DFT results

RbF·H2O (space group Pnma), (100) surface, ending in O over 2 H, from the bulk band edges
functional: r2SCAN
CBM depth below vacuum: 1.8 eV

Sr0.3Ba2.7V2O8 (space group R-3m), random solid solution
functional: HSE06
energy gap Eg from the VBM to the CB valley at k ≈ (0.38, 0, 1.13): 5.45 eV
energy gap to the conduction band edge at the Γ point: 5.64 eV

Li3TaO4 (space group Pmn21), (230) surface, ending in LiO (out of Li3TaO4) over Li2TaO3 (out of Li3TaO4) and Li3TaO4
functional: r2SCAN
energy of occupied surface states above the valence band maximum: 0.13 eV
bulk CBM minus lowest unoccupied surface-state energy: 0.19 eV
isotropic surface stress f (tensile positive): -0.2 N/m

BaGaAlSe4(100) surface (space group P4/nbm), 2 Se termination above BaGaAl, from the bulk band edges
functional: r²SCAN+rVV10
ionisation energy: 6.2 eV

C14 Laves phase TiCr2(0001) surface, half a layer of Cr termination above Ti
functional: r2SCAN
isotropic surface stress f (tensile positive): 3.4 N/m

TaMo2B2(100) surface (space group P4/mbm), Mo termination above B
functional: r2SCAN
specific surface energy: 3.1 J/m2

Y6PdZn5(001) surface (space group Immm), Y2PdZn termination above Y2Zn2 and, on the other side, Y2Zn2 termination above Y2Zn2
functional: r2SCAN
mean E_surf: 1.15 J/m2
mean surface stress (fxx + fyy)/2 (tension positive): 1.0 N/m

Y3RuSi3 (space group C2/m), neutral Si vacancy, site 4i at 0.39 0 0.93, Si-rich
functional: r2SCAN
formation energy: 2.6 eV

CoC8O4F4·4H2O(1-10) surface (space group P-1), H termination above OH, half a layer of O, H and F
functional: r²SCAN+U+rVV10
local moment on the cobalt atoms nearest the surface: 2.64 μB

brannerite-type MgV2O6 (space group C2/m), Al on Mg's site
functional: HSE06
(1+/0) CTL above the VBM: 3.57 eV
(1+/0) CTL below the CBM: 0.58 eV

omega-tungsten diboride(0001) surface, 2 B termination above W
functional: r2SCAN
work function Φ: 6.4 eV

ZnIr2S4(110) surface (space group Fd-3m), ZnIrS2 termination above S, from the bulk band edges
functional: r2SCAN
CBM depth below vacuum: 4.3 eV

Ti3Sn (space group Pm-3m), (110) surface, ending in half a plane of Ti over TiSn
functional: r2SCAN
specific surface energy: 1.8 J/m2

lutetium pyrogermanate (space group P-1), Vac_Lu defect, Wyckoff position 2i (0.23, 0.45, 0.24), at the chemical potential limit that most favours the defect
functional: r²SCAN with HSE06 band edges
remark: further charges may be stable
E_f(q = +3, EF = E_VBM): 3.25 eV
E_f(q = +2, EF = E_VBM): 3.49 eV
E_f(q = +1, EF = E_VBM): 4.20 eV
E_f(q = 0, EF = E_VBM): 5.34 eV
E_f(q = -1, EF = E_VBM): 6.68 eV
E_f(q = -2, EF = E_VBM): 8.01 eV

barium gallate(010) surface (space group Cmc21), Ba termination above BaO2, from the bulk band edges
functional: HSE06
CBM depth below vacuum: 0.6 eV

LiNbO3-type lithium tantalate, F_O defect, optimal growth conditions for forming the defect
functional: r²SCAN with HSE06 band edges
remark: further charges may be stable
formation energy with the Fermi level at midgap: -1.12 eV